Simulation summary

1. rhombohedral Y3ScO6 in #148: r2SCAN (on a learned potential's structures, which DFT didn't relax again where its forces were small, with any size correction from that potential's own relaxations) migration barrier for vacancy-mediated O diffusion 0.89 eV